triclinic C16H10F10KNO in P-1 by r²SCAN + SOC → hole-band spin splitting 0.00 meV, VB spin-splitting coefficient α 0.00 eV Å, spin-orbit-induced spin splitting in the conduction band 0.00 meV, coefficient α of the linear-in-k spin splitting in the conduction band 0.00 eV Å
tetragonal YRhPdSi2 in I-4m2 by r2SCAN → unscreened plasma frequency 4.02 eV, root mean square (RMS) electron velocity on the Fermi surface 4.29 ×10⁵ m/s, bulk resistivity × electron mean free path 15.8 ×10⁻¹⁶ Ω m², lowest plasma frequency ωp 3.22 eV, largest principal plasma frequency 5.26 eV, best-axis ρλ 10.6 ×10⁻¹⁶ Ω m²
Sr2ZnRhO6 in I4/m by r2SCAN → avg. Bader charge (Sr) 1.64 e, avg. Bader charge (Zn) 1.44 e, avg. Bader charge (Rh) 1.97 e, avg. Bader charge (O) -1.11 e
hexagonal Sr6Sn2Si in P-62m by r2SCAN → volume-normalized absorption cross section of a small nanosphere in water (400–700 nm) 19 μm²/μm³, volume-normalized absorption cross section of a small nanosphere in water (700–1350 nm) 2.2 μm²/μm³
LiH3As2O7 in C2/m by r2SCAN → non-SOC r2SCAN band gap 4.43 eV
rhombohedral RbLi2InBr6 in R-3 by HSE06 → computed minimum vertical gap between the valence and conduction bands 4.19 eV, computed fundamental gap including spin–orbit effects 4.00 eV, computed direct band gap with SOC 4.00 eV
tetragonal LaPt2CuGa in I-4m2 by r2SCAN → unsigned quadrupole coupling constant (QCC) of Cu 1.74 MHz, highest ν_NQR(Cu) 0.868 MHz, zz component of the Ga electric-field-gradient tensor in its principal axis system -2.03 ×10²¹ V/m², EFG asymmetry parameter η at the Ga site 0.00, unsigned quadrupole coupling constant (QCC) of Ga 8.41 MHz, highest ν_NQR(Ga) 4.20 MHz
orthorhombic LaMg4Ir in Pmma by r2SCAN → NN Mg–Ir separation 2.67 Å, NN La–Ir separation 2.74 Å, minimum Mg–Mg interatomic distance 2.91 Å
tetragonal ScMg2Rh in P4mm by r2SCAN → ε″ (interband, 3 eV) 13, ε″ (interband, 5 eV) 7.2
monoclinic C4H8ErNO8 in P21 by HSE06 (remark: 4f levels left out) → computed minimum vertical gap between the valence and conduction bands 6.25 eV
Cr2Mn21C6 in P1 by r2SCAN → Cr 3d orbital occupancy per atom 5.0, band center ε_3d − EF of occupied Cr states -2.59 eV, Mn 3d orbital occupancy per atom 5.7, band center ε_3d − EF of occupied Mn states -2.83 eV, C 2p orbital occupancy per atom 3.6, band center ε_2p − EF of occupied C states -5.23 eV
Ba4InO in Cmcm by r²SCAN+rVV10 → magnetic moment per atom 0.17 μ_B/atom
orthorhombic Ca2RhCu2 in Immm by r2SCAN → volume-normalized absorption cross section of a small nanosphere in water (400–700 nm) 21 μm²/μm³, volume-normalized absorption cross section of a small nanosphere in water (700–1350 nm) 5.7 μm²/μm³
monoclinic Sr2LuCrO6 in C2/m by r²SCAN+U shifted to the HSE06 gap → real part of the refractive index for E ∥ b at 589 nm 2.48, refractive index at 589 nm at 20° to the c axis 2.57, refractive index for 589 nm light polarised at an angle of 56° to the a-axis 2.78
monoclinic Ti4InSn in C2/m by r2SCAN → avg. Bader charge (Ti) 0.58 e, avg. Bader charge (In) -1.09 e, avg. Bader charge (Sn) -1.24 e
monoclinic Sr3Pm2UP6 in C2/m by r²SCAN+rVV10 (remark: 4f levels left out) → hull distance 29 meV per atom, crystal density 5.18 g/cm^3, formation enthalpy with spin-orbit coupling -1.443 eV/atom
monoclinic Ba3Al2Bi4 in C2/c by r²SCAN + SOC → hole-band spin splitting 0.00 meV, VB spin-splitting coefficient α 0.00 eV Å, spin-orbit-induced spin splitting in the conduction band 0.00 meV, coefficient α of the linear-in-k spin splitting in the conduction band 0.00 eV Å
orthorhombic ZrTi2S in Cmcm by r2SCAN (remark: metallic, and in good metals electrons carry most of the heat) → Pugh ratio (K/G) 1.69, longitudinal speed of sound 6.84 km s⁻¹, transverse acoustic velocity 3.94 km s⁻¹, mean sound velocity vm 4.37 km s⁻¹, Debye temperature 513 K, κph,min 1.3 W/(m K)
hexagonal LaRuAl3 in P63/mmc by r2SCAN → La 5d partial density of states at the Fermi level per eV per La atom 0.37, La 4f partial density of states at the Fermi level per eV per La atom 0.049, Ru 4d partial density of states at the Fermi level per eV per Ru atom 0.29, Al 3p partial density of states at the Fermi level per eV per Al atom 0.091
orthorhombic KTl2Sn2Br7 in Imm2 by r²SCAN+rVV10 → energy separation between the two highest valence bands 0.21 eV
orthorhombic V3Ru5 in Cmmm by r2SCAN → mean V Bader volume 9.1 Å³, mean Ru Bader volume 16.1 Å³
trigonal ZrNb3V8 in P3m1 by r2SCAN → bare Drude plasma energy 2.63 eV, minimum Drude plasma frequency over polarization directions 2.51 eV, lowest-energy plasmon 10.19 eV, plasmonic figure of merit −ε′/ε″ at 633 nm 0.02, fraction of incident sunlight absorbed by an opaque specimen 36 %, VLT (10 nm film) 11 %
delafossite CuCrO2 by r²SCAN+U → electron effective mass for density of states calculations 1.6 m0, NC (300 K) 5.2e+19 per cm³, CB1–CB2 separation within the CBM spin channel 0.55 eV, effective mass of a hole (m*h) 3.3 m0, hole DOS effective mass 9.5 m0, effective valence band density of states (300 K) 7.4e+20 per cm³
cubic LuPdCuCd in F-43m by r2SCAN → computed E_gap 0.00 eV
monoclinic RuAsSe in P21/c by r2SCAN → computed minimum vertical gap between the valence and conduction bands 1.06 eV
YMgAu4Ga2 in R-3m by r2SCAN → ρλ product along the least favorable axis 17.0 ×10⁻¹⁶ Ω m²
tetragonal NiPd4Cu in P4/mmm by r2SCAN → real permittivity ε′ at 633 nm -15, imaginary relative permittivity (2nk) at 633 nm 18
orthorhombic Y3InTe6 in Cmc21 by r²SCAN+rVV10 → Y 4d orbital occupancy per atom 1.8, In 5s orbital occupancy per atom 1.1, mean energy of the filled indium 5s states measured from the valence band edge -6.17 eV, In 5p orbital occupancy per atom 1.7, Te 5s orbital occupancy per atom 1.7, mean energy of the filled tellurium 5s states measured from the valence band edge -10.71 eV
Rb2Cd2TeO6 in C2/m by r2SCAN → electron effective mass for density of states calculations 0.38 m0, NC (300 K) 5.8e+18 per cm³, splitting between the lowest and second-lowest conduction bands 3.31 eV, effective mass of a hole (m*h) 7.0 m0, hole DOS effective mass 13 m0, effective valence band density of states (300 K) 1.2e+21 per cm³
rhombohedral Ba3FeUS6 in R-3c by r²SCAN+rVV10 → crystal density 5.32 g/cm^3
tetragonal ZrCrGa5 in P4/mmm by r2SCAN → ΔHf -0.29 eV/atom
tetragonal PaPuN2Se in I4mm by r2SCAN → magnetisation μ0M 0.63 T